Task: estimate the r2SCAN result for ZrSc (#51) (3 + 3 superlattice).
Answer: avg. distance from Sc to its 12 NNs 3.267 Å